DFT results

HP-potassium triborate (#15) by r2SCAN meta-GGA → heat capacity per unit mass at constant volume and 298 K 0.789 J g⁻¹ K⁻¹